DFT results

At the ωB97M-V//ωB97X-D3(BJ) level, gaseous AlCl2(OH2) (name: aquadichloroaluminium) shows an Al 3s AO contribution to the excess-electron MO (fragmented anion) of 54 %, a Cl 3p AO contribution to the excess-electron MO (fragmented anion) of 23 %, an Al 3p AO contribution to the excess-electron MO (fragmented anion) of 18 %, a portion of the attached electron's MO in the fragmented anion not spanned by the occupied free-atom shells of 4 % and a square root of the mean-square radius of the fragmented anion's excess-electron orbital of 2.0 angstrom.
At the rev-vdW-DF2 level, CH₃ overlayer on Ir(111) (surface cell area 1.03 nm²) shows an eΦ at an adsorbate coverage of 1.0 per nm² of 5.55 eV, an average Bader charge per adsorbate at a coverage of 1.0 nm⁻² of -0.10 e, an eΦ at an adsorbate coverage of 3.9 per nm² of 5.13 eV, an average Bader charge per adsorbate at a coverage of 3.9 nm⁻² of -0.12 e, an eΦ at an adsorbate coverage of 5.8 per nm² of 4.97 eV and an average Bader charge per adsorbate at a coverage of 5.8 nm⁻² of -0.13 e.